Simulation summary

r2SCAN+rVV10 predicts that LiReMn$_{2}$H$_{6}$ (R$\bar{3}$) has a mean atomic volume of 8 Å³ per atom.
r²SCAN predicts that ordered Zr$_{0.2}$Ti$_{0.8}$N (I4/m) has a magnetic moment of 0.0 μB per atom.